First-principles data

Formula  Symmetry  Case  Theory  Remark  ΔE$_f$ [eV]
ordered Ta$_{0.5}$Nb$_{0.5}$C  R$\bar{3}$m  neutral oxygen interstitial, 28-atom host supercell, chemical potentials taken from the elemental phases  DFT-PBE  -  1.92
ZrTi2N3  P-3m1  neutral Zr-on-Ti antisite, 24-atom cell, from the pure elements  DFT-PBE  -  0.19
BiSb3SeTe5  Cm  neutral Te vacancy (site 3 of 5), 30-atom cell, from the pure elements  revPBE+D3(BJ)  doubtful: it includes the strain energy of another functional's geometry  1.82
WMo3N4  P-3m1  neutral W vacancy, 32-atom cell, from the pure elements  DFT-PBEsol  -  -0.44
Th2Co17  R-3m  neutral Co vacancy (site 4 of 4), 38-atom cell, Co-rich  DFT-PBEsol  -  1.64
rocksalt NSc  -  neutral scandium vacancy defect, in the scandium-rich limit, using a cell of 32 atoms  DFT-PBE  -  9.13
Cd2Hg2SeTe3  R3m  neutral Te-on-Hg antisite (next to 3 Se and 1 Te), 32-atom cell, from the pure elements  MACE-MPA-0 (machine-learned potential)  -  1.10
AgAlLi$_2$  F$\bar{4}$3m  neutral silver-on-lithium antisite (next to 4 Al and 4 Li), 32-atom host supercell, chemical potentials taken from the elemental phases  WC  doubtful  -0.08
WMo3Te8  Pmm2  neutral Mo vacancy (site 1 of 3), 24-atom cell, from the pure elements  rVV10  doubtful  2.71
Hf2CN  R-3m  neutral N-on-C antisite, 28-atom cell, from the pure elements  TPSS  doubtful: it includes the strain energy of another functional's geometry  -1.37
MoNbTe$_4$  P$\bar{6}$m2  neutral hydrogen interstitial, 24-atom host supercell, chemical potentials taken from the elemental phases  SevenNet-0 (machine-learned potential)  doubtful: it includes the strain energy of another functional's geometry  -0.19
ordered W$_{0.5}$Mo$_{0.5}$STe  P3m1  neutral molybdenum-on-tungsten antisite (next to 6 Te), 36-atom host supercell, chemical potentials taken from the elemental phases  SevenNet-0 (machine-learned potential)  doubtful: it includes the strain energy of another functional's geometry  -0.56